Calculated properties

LaScPd2BiSb [P-4m2] | DFT-r2SCAN | bulk modulus 87 GPa
AlGaK₂Sn₄ [Cc] | DFT-HSE06 | calculated direct band gap 1.05 eV
N₂NaSn₂ [R3̄m] | r2SCAN+rVV10 | bulk modulus 87 GPa
B₂MnO₆Zr [R3̄], temperature: 300 | Boltzmann equation in r2SCAN+U | mean relative phonon linewidth at 300 K (BTE, r2SCAN+U) 1.65 % | wave-like tunneling fraction of the lattice thermal conductivity at 300 K from the Boltzmann transport equation with r2SCAN+U 4.38 %
Sr4Ti5Si4O22 [C2/m] | DFT-r2SCAN | mass density 4.11 g/cc | E_hull (compound itself excluded from the hull) -8 meV/atom | energy of cohesion 6.51 eV per atom
AgCu₄O₁₂Ta₃ [P1̄] | r2SCAN+U | ΔHf -1.98 eV per atom
C₄MgN₈Sr₂Zn [Pban] | r2SCANh | magnetic moment per atom 0.00 μB per atom
B₄Os [P4₂/nmc] | DFT-r2SCAN | magnetic moment per atom 0.00 μB per atom
S₂Sc₂Te [Immm] | r2SCAN+rVV10 | volume 24.8 Å³ per atom
InGe2P [Pmn21] | r2SCAN+rVV10 | ΔHf -0.14 eV per atom
GePaSn₂ [P4/mmm] | DFT-r2SCAN | bulk modulus 93 GPa
Sc4SeS3 [Cmmm] | phonons alone in r2SCAN, at 300 K | electron MFP at 300 K (r²SCAN, incl. SOC correction if any) 3.8 nm | phonon-limited electrical resistivity at 300 K 43.00 μΩ-cm
Ba₂O₅Sc₂(010) [Pbam] | DFT-r2SCAN | E_surf 0.78 J m-2
Mg₂N₂Zn [Ibca] | DFT-HSE06 | calculated bandgap energy 2.06 eV
CaSnN2 [Fd-3m] | DFT-r2SCAN | magnetic moment per atom 0.00 μB per atom
AlGeNaSn₄ [P1] | r2SCAN+rVV10 | magnetic moment per atom 0.00 μB per atom